First-principles data

Task: estimate the r²SCAN+rVV10 result for lanthanum osmium germanide (La2OsGe2) (Cmcm).
Answer: heat of formation -0.7 eV atom⁻¹